orthorhombic WZn₃N₄ (space group Pmn2₁, No. 31)
functional: PET-OMat-S (machine-learned potential)
volume: 13 Å³/atom

orthorhombic Al₄PSb₃ (space group Pmm2, No. 25)
functional: PET-OMAD-S+D3(BJ) (machine-learned potential)
volume: 26 Å³/atom